DFT results

We ran PBE on a (001)-oriented slab of Al₃Ru₂ (about 7 Å thick, with copper in place of the outermost aluminum) and found that its vacuum work function is 4.69 eV.
When the (0 1 0) surface of monoclinic ordered Ga₀.₇₅In₀.₂₅N [Cm, #8] (5.0 Å thick) is calculated with HSE06@PBE, the IP is 6.25 eV.
We ran rev-vdW-DF2 on cubic SnRbCsCl₆ [F4̄3m, #216] and found that its computed energy gap is 2.49 eV.
Measurements on bulk W0.5Mo0.5C (hexagonal, P-6m2) find a band gap of 0 eV (a metal, no gap). When the (112̄0) surface of hexagonal ordered W₀.₅Mo₀.₅C [P6̄m2, #187] (8.7 Å thick) is calculated with r2SCAN, the computed energy gap is 0.00 eV.
We ran PW91 on the (010) surface of Zr2SiGe [P21/m] (3.9 Å film) and found that its computed energy gap is 0.00 eV.
We ran HSE06 on cubic Ni₄CdZnO₈ [F4̄3m, #216] and found that its computed energy gap is 0.00 eV.
When the (1 1 0) surface of tetragonal PdNbY [I4mm, #107] (6.8 Å thick) is calculated with PBEsol, the DOS near EF (about ±0.2 eV) is 0.925 states/eV per atom.
We ran r2SCAN on monoclinic Zn₆CdMgO₈ [Cm, #8] and found that its computed largest energy gap near the Fermi level is 1.295 eV and its computed gap between the highest occupied and lowest unoccupied levels is 1.295 eV.
We ran PBEsol on InGaN2 [P-4m2] (under -0.5% of biaxial strain in the (001) plane (on the ordered crystal's own axes)) and found that its cell parameter a is 3.320 Å and its c-axis length is 4.810 Å.
We ran PBEsol on the (0 0 1) surface of anticotunnite sodium monosulfide (12.5 Å thick) and found that its electron affinity is 1.99 eV.
We ran LDA on the (112̄0) surface of rhombohedral Cd₂NF [R3̄m, #166] (5.2 Å thick) and found that its vacuum work function is 4.67 eV.
We ran LDA on an As dopant on a S site (next to 3 Ta) in trigonal WTaS₂Se₂ [P3m1, #156] (1/8 substitution) (remark: doubtful: it includes the strain energy of another functional's geometry) and found that its energy of substitution is 2.36 eV.
When a 2D slab of rhombohedral chromic chloride (thickness 1 layer) is calculated with r²SCAN+rVV10, the IP is 7.41 eV.
We ran PET-OMat-S (machine-learned potential) on neutral Zr on the Nb site in monoclinic MoNbZr₂C₄ [C2/m, #12] (32-atom supercell, referenced to the pure elements) and found that its formation energy is -0.56 eV.
We ran PBEsol on the (0 1 0) surface of monoclinic Zn₂CdMgS₄ [Cm, #8] (9.8 Å thick) and found that its surface energy γ is 0.46 J/m².
We ran HSE06 on the (11-20) surface of In2NP [P3m1] (3.9 Å film) and found that its computed energy gap is 2.43 eV.